| compound | space group | system | functional | remark | result |
|---|---|---|---|---|---|
| AgPd2W | P4/mmm, #123 | neutral Ag-on-Pd antisite defect (Ag_Pd), 32-atom simulation cell | HSE06 | - | DOS within ~0.4 eV of EF 0.417 states/eV per atom |
| Sc2SbO2 | I4/mmm, #139 | Ge incorporated on the Sb sublattice (Ge_Sb), substituted fraction x = 1/5 | HSE06 | - | DOS within ~0.4 eV of EF 0.138 states/eV per atom |
| Al2Ti | I4_1/amd, #141 | Ag incorporated on the Ti sublattice (Ag_Ti), substituted fraction x = 1/8 | PBEsol | - | DOS within ~0.4 eV of EF 0.458 states/eV per atom |
| Mo4C3Si | Pmm2, #25 | In incorporated on the Si sublattice (In_Si), substituted fraction x = 1/4 | LDA | - | DOS within ~0.4 eV of EF 0.409 states/eV per atom |
| Ni2TiSi3 | I4/mmm, #139 | - | PBEsol | - | DOS within ~0.4 eV of EF 0.448 states/eV per atom; Hill-averaged shear modulus GH 85.92 GPa; VRH Young's modulus 220.6 GPa; elastic modulus C11 267.1 GPa; elastic modulus C12 89.22 GPa; elastic modulus C13 126.3 GPa |
| C11b molybdenum digermanide | - | Sb incorporated on the Ge sublattice (Sb_Ge), substituted fraction x = 1/18 | r2SCAN | - | DOS within ~0.4 eV of EF 0.219 states/eV per atom |
| NiNb3Se6 | P6_322, #182 | - | r2SCAN | not the ground state | DOS within ~0.4 eV of EF 0.473 states/eV per atom; spin polarization ratio near the Fermi energy 5.06 %; largest single-site spin moment (m_max) 1.134 μB |
| Ga3InAsSb3 | R3m, #160 | neutral interstitial H atom (H_i), 32-atom simulation cell | r²SCAN+D4 | - | DOS within ~0.4 eV of EF 0.112 states/eV per atom |